Calculations on I adlayer on the mixed Al/Ru-terminated RuAl(110) surface (lateral cell area: 1.01 nm²) with optB88-vdW//rev-vdW-DF2 (remark: not checked against measurements) yield an adsorbate formation energy averaged over the layer, 6.9 nm⁻², with the chemical potential set by I2(g) of -1.79 eV, an adsorbate formation energy averaged over the layer, 7.9 nm⁻², with the chemical potential set by I2(g) of -1.64 eV and an adsorbate formation energy averaged over the layer, 8.9 nm⁻², with the chemical potential set by I2(g) of -1.33 eV.